First-principles data

* trigonal Mg2GeBr6 (space group P-31m): r2SCAN + SOC electronic band gap at the r2SCAN+SOC level 3.46 eV
* rhombohedral RhBiF6 (space group R-3): r2SCAN meta-GGA elastic modulus c11 40.5 GPa, elastic modulus c12 6.9 GPa, elastic modulus c13 24.6 GPa, elastic modulus c33 61.7 GPa, elastic modulus c44 33.9 GPa, elastic modulus c14 -13.9 GPa
* tetragonal Zn6ScY (space group P4/mmm): r2SCAN meta-GGA partial DOS of Y 4d states at E_F per eV and Y atom 0.58, partial DOS of Sc 3d states at E_F per eV and Sc atom 0.68, partial DOS of Zn 3d states at E_F per eV and Zn atom 0.008
* rhombohedral Bi2SbAs (space group R-3m): r2SCAN+rVV10 V/N 29.0 Å^3/atom
* triclinic FeAsO4 (iron(III) arsenate) (space group P-1): r2SCAN+U AFM–PM transition temperature T_N 38 K, mean-field ordering temperature 91 K, Curie–Weiss θ -120 K
* tetragonal MnCmO4 (space group I41/amd): r2SCAN+U average Mn Bader charge 1.99 e, mean net atomic charge of curium from Bader analysis 2.24 e, average O Bader charge -1.06 e
* tetragonal RhFeSrGe2 (space group I-4m2): r2SCAN meta-GGA partial DOS of Sr 4d states at E_F per eV and Sr atom 0.20, partial DOS of Fe 3d states at E_F per eV and Fe atom 0.78, partial DOS of Rh 4d states at E_F per eV and Rh atom 0.40, partial DOS of Ge 4s states at E_F per eV and Ge atom 0.024, partial DOS of Ge 4p states at E_F per eV and Ge atom 0.21
* LiCePo2 (space group R-3m): r2SCAN+rVV10 5d-projected electron count per Ce site in the occupied bands 1.8, centre of gravity of the occupied Ce 5d states with respect to the top of the valence band -2.37 eV, 4f-projected electron count per Ce site in the occupied bands 1.2, centre of gravity of the occupied Ce 4f states with respect to the top of the valence band -0.13 eV, 6p-projected electron count per Po site in the occupied bands 4.7, centre of gravity of the occupied Po 6p states with respect to the top of the valence band -2.02 eV